{"formula": "pseudowollastonite-type SrSiO₃(10-1) surface", "xc": "r²SCAN", "E_vac − E_VBM [eV]": 6.49}
{"formula": "SnIn₂MgN₄(102) surface", "sg": "No. 121", "xc": "r²SCAN", "E_vac − E_VBM [eV]": 5.02}
{"formula": "AlN", "sg": "F-43m", "case": "(110) surface", "experimental value": "AlN (P63mc): ionisation energy 9.5 eV (air-exposed epitaxial film, unchanged after sputter and anneal, synchrotron ARUPS)", "xc": "r2SCAN+rVV10", "E_vac − E_VBM [eV]": 5.85}
{"formula": "monoclinic TaRbO₃(001) surface", "xc": "r²SCAN", "E_vac − E_VBM [eV]": 4.48}
{"formula": "NiHgF₆(01-12) surface", "sg": "No. 148", "case": "without spin polarization", "xc": "r2SCAN+U", "E_vac − E_VBM [eV]": 10.02}
{"formula": "SnIn₄S₄(111) surface", "sg": "No. 205", "xc": "r²SCAN", "E_vac − E_VBM [eV]": 5.76}
{"formula": "pyrite-type ZnSe₂(100) surface", "xc": "r²SCAN", "E_vac − E_VBM [eV]": 5.19}
{"formula": "pseudobrookite-type TiAl₂O₅(011) surface", "xc": "r²SCAN", "E_vac − E_VBM [eV]": 7.19}